DFT results

formula	method	Ti–Br bond distance (reacting bond, first reactant) [Å]	Mayer bond order of the reacting Ti-Br bond in the first reactant	Hirshfeld atomic charge on titanium in reactant 1 [e]	In–C bond length (reacting bond, second reactant) [Å]	second-reactant Mayer bond order for the In–C bond that undergoes reaction	charge on the indium centre in the second reactant by Hirshfeld partitioning [e]
TiBr<sub>4</sub> + In(CH<sub>3</sub>)<sub>3</sub> → Ti(CH<sub>3</sub>)Br<sub>3</sub> + In(CH<sub>3</sub>)<sub>2</sub>Br (gas-phase ligand exchange)	ωB97X-D3(BJ)	2.30	1.24	0.30	2.15	1.03	0.60